Simulation summary

Na2BrCl [P4/mmm] was studied in PBE+D3(BJ) (remark: doubtful: it includes the strain energy of another functional's geometry), where its ΔE_mix vs. Fm-3m NaBr and Fm-3m NaCl equals 12.40 meV per atom.
Li4GeS4 [Cmcm] was studied in rSCAN (remark: doubtful: it includes the strain energy of another functional's geometry), where its enthalpy of formation equals -1.21 eV/atom.
Within DFT-LDA, ScIn2Ga3Al6P12 [P1] is found to have a ΔE_mix vs. Pm InGaAl2P4 and Pm ScGaAl2P4 of -0.185 meV per atom and a directionally averaged hole effective mass (harmonic mean) of 0.440 mₑ.
A neutral In_i center in Cu2InGaTe4 [I-4] (32-site supercell, all Δμ = 0 relative to the elemental phases) was studied in DFT (PBE), where its energy of formation equals 1.80 eV.
Within MACE-MPA-0 (machine-learned potential), a neutral Si-on-N antisite (next to 3 Si) in Ge3Si3N8 [P-6] (28-atom cell, from the pure elements) is found to have an energy of formation of 6.50 eV.
A Bi_Mo center in TiMoS4 [P-6m2] (1 out of 4) was studied in optB88-vdW, where its density of electronic states g(E) within roughly 0.4 eV on either side of the Fermi level equals 0.419 states/eV per atom.
Within r2SCAN meta-GGA, a (11-20) slab of NaBiS2 [R-3m] (slab thickness = 12.2 Å) is found to have a conduction band minimum below the vacuum level of 2.94 eV.
Within MACE-MPA-0 (machine-learned potential), a Cl_S center (site 1 of 4) in Cd2Be3S4Te [Cm] (1 out of 12) is found to have a ΔE_sub of 0.59 eV.
Within DFT (PBEsol), a (001) slab of SiSn [Pmma] (18.1 Å slab, dangling bonds saturated with H) is found to have an excess energy per unit surface area vs. the bulk and free H2 molecules of 0.825 J/m2.
A (100) slab of Y2Sc2InN5 [C2/m] (slab thickness = 4.8 Å) was studied in HSE06 hybrid DFT, where its vacuum work function equals 3.22 eV.
Within DFT-LDA, a (100) slab of Zr2Zn [I4/mmm] (slab thickness = 6.6 Å) is found to have a theoretical band gap of 0.00 eV.
Within HSE06 hybrid DFT, Al substituting for Ge (next to 2 Se and 1 Te) in a sheet of Ge4Se3Te (1 in 16) (remark: doubtful: the k-mesh, or the interpolation on it, may be too coarse) is found to have an ionization energy of 3.84 eV.
Within r2SCAN meta-GGA, Zr4CuAuSe8 [F-43m] (remark: doubtful: it includes the strain energy of another functional's geometry) is found to have an enthalpy of formation of -1.24 eV/atom.
A neutral Va_Cd center in CdZn3S4 [P3m1] (32-site supercell, all Δμ = 0 relative to the elemental phases) was studied in PET-OMat-S+D3(BJ) (machine-learned potential), where its energy of formation equals 3.28 eV.
A neutral Va_Te center (site 2 of 3) in a sheet of Sb4S3Te3 (supercell of 20 atoms) was studied in r2SCAN meta-GGA (remark: doubtful), where its ionization energy equals 4.75 eV.
The (0001) surface of MoRu3 [P63/mmc] (8.6 Å film) was studied in DFT (PBEsol), where its density of electronic states g(E) within roughly 0.2 eV on either side of the Fermi level equals 1.024 states/eV per atom.
rock-salt HgS [Fm-3m] was studied in DFT (PBEsol), where its cell length a equals 5.464 Å, its ρ equals 9.473 g/cm^3, its average distance from each atom to its closest neighbor equals 2.732 Å and its average nearest-neighbor distance around Hg (CN = 6) equals 2.732 Å. Experiment gives HgS (red, hexagonal, P3121) a density of 8.17 g/cm³ (298 K).
Within rigid-ion Morse (force field), a (001) slab of NaCl-type SrO (slab thickness = 10.3 Å) is found to have a surface energy of 0.59 J/m2.
Co3NiSi8 [Pm-3m] was studied in PET-OMat-S (machine-learned potential), where its enthalpy of formation equals -0.45 eV/atom.
Within DFT (PBE), a neutral H interstitial in Ba3Sr [P63/mmc] (24-atom cell, Sr-rich) (remark: doubtful: it includes the strain energy of another functional's geometry) is found to have an energy of formation of -1.05 eV.
Within revTPSS, Sn substituting for Al (next to 8 Al, 2 Ta and 2 Ti) in TiTaAl6 [P4/mmm] (1 in 24) (remark: doubtful: it includes the strain energy of another functional's geometry) is found to have a ΔE_sub of 0.42 eV.
A (100) slab of NbWSi4 [C2/m] (slab thickness = 4.0 Å) was studied in DFT (PBEsol), where its average distance from each atom to its closest neighbor equals 2.512 Å, its separation of the film's two opposite outermost atomic planes equals 2.470 Å and its minimum atomic pair distance r_min equals 2.470 Å.
Within DFT (PBEsol), PdNiSi2 [P21/m] is found to have a minimum atomic pair distance r_min of 2.270 Å.
Within PBE0@PBE, a 2D form of 2H-WTe2 (3-layer slab) is found to have a theoretical band gap of 1.95 eV. As measured, WTe2 (1T', 6-layer polytype) has a band gap of 0.06 eV (quantum spin Hall monolayer on bilayer graphene/6H-SiC, scanning tunneling spectroscopy).
Within DFT (PBEsol), YRe2SiB [Cmcm] is found to have a density of electronic states g(E) within roughly 0.4 eV on either side of the Fermi level of 0.512 states/eV per atom.
Within DFT (PBEsol), Ga4Al2PN5 [C2] (remark: doubtful) is found to have a directionally averaged hole effective mass (harmonic mean) of 0.390 mₑ.
Hf2GeSi3N8 [Pm] was studied in DFT (PBEsol), where its enthalpy of formation equals -1.03 eV/atom.
A neutral Va_Si center in SiGe [Iba2] (supercell of 32 atoms) was studied in DFT-LDA, where its density of electronic states g(E) within roughly 0.4 eV on either side of the Fermi level equals 0.210 states/eV per atom.
Within DFT (PBEsol), a (111) slab of L12 NiAu3 [Pm-3m] (slab thickness = 4.6 Å) (remark: doubtful) is found to have a density of electronic states g(E) within roughly 0.2 eV on either side of the Fermi level of 1.008 states/eV per atom.
Within DFT (PBEsol), Li2ZrN2 [P-3m1] is found to have an enthalpy of formation of -1.26 eV/atom.
Within SevenNet-0 (machine-learned potential), CrSn2 [P6422] (remark: without LO-TO splitting) is found to have a top zone-centre optical mode of 138 cm⁻¹.
The (110) surface of Na2HgSn [F-43m] (7.6 Å film) was studied in DFT (PBE) (remark: doubtful: it includes the strain energy of another functional's geometry), where its surface energy equals 0.29 J/m2.